Calculated properties

Ga2Pd2Sc (P-3m1, no. 164) by HSE → D(E) averaged from about 0.2 eV below to about 0.2 eV above E_F 0.252 states/eV per atom
TaW2 (Cmcm, no. 63) by TASK → D(E) averaged from about 0.2 eV below to about 0.2 eV above E_F 0.395 states/eV per atom
AuBiF6 (Fm-3m, no. 225) by vdW-DF-C09 (remark: doubtful: a missing or small moment may come from starting with too little spin, or none) → D(E) averaged from about 0.2 eV below to about 0.2 eV above E_F 0.439 states/eV per atom
Ni3Al (Fm-3m) by AM05 → D(E) averaged from about 0.2 eV below to about 0.2 eV above E_F 0.738 states/eV per atom, ⟨v_F⟩ 2.916 10⁵ m/s
1T-TiS2 (P-3m1) by AM05 → D(E) averaged from about 0.2 eV below to about 0.2 eV above E_F 0.163 states/eV per atom, ⟨v_F⟩ 2.733 10⁵ m/s
TiS (P63/mmc), -3.6% uniaxial strain along [1-100] by r²SCAN → D(E) averaged from about 0.2 eV below to about 0.2 eV above E_F 0.479 states/eV per atom, ⟨v_F⟩ 2.887 10⁵ m/s, strain energy E_s 8.937 meV atom⁻¹, uniaxial stress σ (positive in tension) -6.375 GPa
Ba2Cd3Ge4Mg (C222, no. 21) by GGA-PBEsol (remark: doubtful) → D(E) averaged from about 0.2 eV below to about 0.2 eV above E_F 0.390 states/eV per atom
AgAuCuSbTe4 (P222, no. 16) by HSE → D(E) averaged from about 0.2 eV below to about 0.2 eV above E_F 0.547 states/eV per atom
GaNSr (P4/nmm, no. 129), under uniaxial strain of -2% in the [100] direction by r²SCAN+D3(BJ) → D(E) averaged from about 0.2 eV below to about 0.2 eV above E_F 0.167 states/eV per atom, strain energy E_s 2.105 meV atom⁻¹, uniaxial stress σ (positive in tension) -1.850 GPa
Co2Si2Y (I4/mmm, no. 139) by HSE → D(E) averaged from about 0.2 eV below to about 0.2 eV above E_F 0.225 states/eV per atom
Ag2LaSn2Sr (P-3m1, no. 164) by optB86b-vdW → D(E) averaged from about 0.2 eV below to about 0.2 eV above E_F 0.491 states/eV per atom
Ru2Si2SrY (P4mm, no. 99) by HSE → D(E) averaged from about 0.2 eV below to about 0.2 eV above E_F 0.508 states/eV per atom
CuZn2Al6 (P-62m) by r²SCAN → D(E) averaged from about 0.2 eV below to about 0.2 eV above E_F 0.256 states/eV per atom
Co2Sb2TiV (P-4m2, no. 115) by GGA-PBEsol → D(E) averaged from about 0.2 eV below to about 0.2 eV above E_F 0.768 states/eV per atom, spin polarization near the Fermi level 86.49 %, largest local magnetic moment (spin contribution) 1.062 Bohr magnetons
P2ZnZr6 (P-62m, no. 189) by WC → D(E) averaged from about 0.2 eV below to about 0.2 eV above E_F 0.861 states/eV per atom
AgCuSb2 (Amm2, no. 38) by r²SCAN+SOC → D(E) averaged from about 0.2 eV below to about 0.2 eV above E_F 0.357 states/eV per atom, ⟨v_F⟩ 7.236 10⁵ m/s